DFT results

tetragonal LaGaGe [I4₁md] was studied in DFT (r2SCAN), where its density equals 6.66 g/cm³, its energy above competing phases equals 10 meV/atom, its cohesive energy equals 4.40 eV/atom and its states at Fermi level equals 0.30 per eV per atom. monoclinic Zr₄Ta₃C₃N₅ [Cm] was studied in DFT (r2SCAN), where its volume equals 12.4 Å³ per atom. Within DFT (r2SCAN), tetragonal AcOsSi [P4/nmm] is found to have a volume of 23.8 Å³ per atom. Within r²SCAN+U+rVV10, monoclinic HgFe₁₂O₁₃Cl₁₂ [P2₁/m] is found to have a formation energy of -1.37 eV per atom. tetragonal Th₂Rh₂In [P4/mbm] was studied in DFT (r2SCAN), where its formation energy equals -0.93 eV per atom. Within r²SCAN+rVV10, the (11-22) surface of LiSnS2 [P-3m1] is found to have a surface energy of 0.32 J/m². SnO (Na doping 10^19.56/cm³, Pb doping 10^19.4/cm³, growth temp. 300°C, anion share 1) was studied in VASP (PBEsol), where its log10 of the holes per cm³ equals 19.60, its log10 of the solubility per cm³ equals 17.90 and its supersaturation equals 0.233 eV. tetragonal CaLaS₂F [P4/nmm] was studied in DFT (r2SCAN), where its density equals 4.17 g/cm³, its energy above competing phases equals 39 meV/atom and its cohesive energy equals 5.58 eV/atom. Within DFT (r2SCAN), rock salt EuS is found to have a formation energy of -2.46 eV per atom. Experiment gives EuS (Fm-3m) a formation enthalpy of -2.298 eV/atom (rock-salt, 298 K). A neutral nitrogen monovacancy (V(N)) in tetragonal SrBe₂N₂ [I4/mcm] was studied in DFT (r2SCAN), where its change of the net moment by a vacancy equals 0.00 μB. Within DFT (r2SCAN), tetragonal ThCo₂Si₂ [I4/mmm] is found to have a largest atomic moment of 0.82 μB, a magnetisation of 0.22 T and a size of the spin polarisation at Fermi level of 12 %. Within BEEF-vdW, Mg3ZnTe4 [P-43m] is found to have a net magnetic moment of 0.00 μB per atom. A (010)-oriented surface of orthorhombic CsSr₄Ge₅ [Cmcm] was studied in DFT-PBE, where its surface energy equals 0.03 J/m². cubic Ag₃TaS₄ [P4̄3m] was studied in r²SCAN+rVV10, where its net magnetic moment equals 0.00 μB per atom. Within B3LYP-D3(BJ), SiF3(NHMe), 200 °C is found to have a reaction energy on oxide of -0.60 eV. Within DFT-PBEsol, GaInAs₂ under −0.7% strain is found to have an energy above the binaries of 20.0 meV per atom.